[r2SCAN+rVV10//rev-vdW-DF2] an adlayer of atomic N on Ru(0001), 1.02 nm² cell: integral formation energy per adsorbate at 13.8 nm⁻², referred to gaseous N2 = -0.08 eV, integral formation energy per adsorbate at 15.7 nm⁻², referred to gaseous N2 = 0.18 eV
[RPBE//rev-vdW-DF2] CH adlayer on the Si-terminated (10-11) surface of hexagonal MoSi2, 1.07 nm² cell (remark: not checked against measurements; the surface itself rearranges): E_f per adsorbate at 7.5 nm⁻² (average, referenced to CH4(g) and H2(g)) = 1.54 eV, E_f per adsorbate at 9.4 nm⁻² (average, referenced to CH4(g) and H2(g)) = 1.67 eV, E_f per adsorbate at 12.2 nm⁻² (average, referenced to CH4(g) and H2(g)) = 1.90 eV, E_f per adsorbate at 13.1 nm⁻² (average, referenced to CH4(g) and H2(g)) = 1.97 eV
[r2SCAN+rVV10//rev-vdW-DF2] SiH on Mo(110), 1.12 nm² cell (remark: the surface itself rearranges): E_f per adsorbate at 15.2 nm⁻² (average, referenced to SiH4(g) and H2(g)) = -0.97 eV
[rev-vdW-DF2] CH on Rh(111), 1.01 nm² cell: E_f per adsorbate at 13.9 nm⁻² (average, referenced to CH4(g) and H2(g)) = 1.17 eV, E_f per adsorbate at 15.9 nm⁻² (average, referenced to CH4(g) and H2(g)) = 1.33 eV
[optB88-vdW//rev-vdW-DF2] an adlayer of CH3O on Si/Ti-terminated C54-TiSi2(131) (axes a < b < c), 1.11 nm² cell (remark: not checked against measurements; the surface itself rearranges): mean formation energy per adsorbate at 8.1 per nm², referenced to CH4(g), H2O(g) and H2(g) = -0.20 eV
[r2SCAN+rVV10//rev-vdW-DF2] adlayer of Cp on Co/Si-terminated CoSi2(110), 1.21 nm² cell (remark: not checked against measurements): E_f per adsorbate at 0.8 nm⁻² (average, referenced to CH4(g) and H2(g)) = 5.46 eV, E_f per adsorbate at 1.6 nm⁻² (average, referenced to CH4(g) and H2(g)) = 5.43 eV, E_f per adsorbate at 2.5 nm⁻² (average, referenced to CH4(g) and H2(g)) = 5.43 eV, E_f per adsorbate at 3.3 nm⁻² (average, referenced to CH4(g) and H2(g)) = 5.70 eV, E_f per adsorbate at 4.1 nm⁻² (average, referenced to CH4(g) and H2(g)) = 6.20 eV
[rev-vdW-DF2] adlayer of fluorine atoms on the Ni/Si-terminated NiSi(010) slab (bulk lattice parameters b < a < c), 1.16 nm² cell (remark: not checked against measurements; the surface itself rearranges): integral formation energy per adsorbate at 10.4 nm⁻², referred to gaseous F2 = -3.88 eV
[RPBE//rev-vdW-DF2] NH overlayer on CsCl-structured RuSi(110) with both Ru and Si exposed, 0.97 nm² cell (remark: not checked against measurements; the surface itself rearranges): E_f per adsorbate at 10.3 nm⁻² (average, referenced to NH3(g) and H2(g)) = 0.44 eV, E_f per adsorbate at 12.3 nm⁻² (average, referenced to NH3(g) and H2(g)) = 0.57 eV, E_f per adsorbate at 14.4 nm⁻² (average, referenced to NH3(g) and H2(g)) = 0.76 eV, E_f per adsorbate at 16.5 nm⁻² (average, referenced to NH3(g) and H2(g)) = 0.92 eV